Computed values

Within optB88-vdW//rev-vdW-DF2, Zn(C2H5)2 adsorbed on Mo(110) precovered with 2.3 (Cp) per nm² (1.75 nm² cell) (remark: the same calculation in rev-vdW-DF2 missed its lab check on clean surfaces) is found to have an adsorption energy (negative if bound) of -1.60 eV.